Simulation summary

Formula & System & Functional & Remark & Result \\
\hline
initially bare monoclinic HfO2(-111), then modified (O replaced by 2 F: 3.1 per nm²) & recoil ejection of Hf from the surface, kick along the outward normal to the Hf atom, which has 4 Hf-O and 3 Hf-F bonds to the surface and lies 1.78 Å below the highest atom, 1.31 nm² cell at 0 K, one trajectory after a recoil of 23.71 eV & r²SCAN molecular dynamics & - & polar emission angle of HfF$_2$O on clearing the surface 60 degrees; surface-parallel component of the HfF$_2$O translational energy at escape 1.89 eV; kinetic energy of HfF$_2$O in its center-of-mass frame as it clears the surface 3.98 eV; slab kinetic energy as HfF$_2$O clears the surface 3.52 eV; largest slab-atom displacement at the moment the ejected HfF$_2$O comes clear 1.06 angstrom \\
fluorinated anatase TiO2(001), with 4.7 terminal F per nm² & recoil ejection of Ti from the surface, kick along the outward normal to the Ti atom, which has 5 Ti-O bonds to the surface and lies 1.67 Å below the highest atom, 1.28 nm² cell at 0 K, one trajectory after a recoil of 15.93 eV & r²SCAN molecular dynamics & - & polar emission angle of TiO$_2$ on clearing the surface 3 degrees; surface-parallel component of the TiO$_2$ translational energy at escape 0.00 eV; kinetic energy of TiO$_2$ in its center-of-mass frame as it clears the surface 0.15 eV; slab kinetic energy as TiO$_2$ clears the surface 1.90 eV; largest slab-atom displacement at the moment the ejected TiO$_2$ comes clear 0.56 angstrom \\
Si(111), with one H on each top Si atom, then modified (added HF: 3.5 per nm²) & recoil ejection of F from the surface, kick along the outward normal to the F atom, which has 1 F-Si bond to the surface and lies 0.28 Å below the highest atom, 1.15 nm² cell at 0 K, one trajectory after a recoil of 4.66 eV & r²SCAN molecular dynamics & may be off, as the trajectory didn't conserve energy well & polar emission angle of F$_3$Si on clearing the surface 58 degrees; surface-parallel component of the F$_3$Si translational energy at escape 0.18 eV; kinetic energy of F$_3$Si in its center-of-mass frame as it clears the surface 1.03 eV; slab kinetic energy as F$_3$Si clears the surface 0.20 eV; largest slab-atom displacement at the moment the ejected F$_3$Si comes clear 0.18 angstrom \\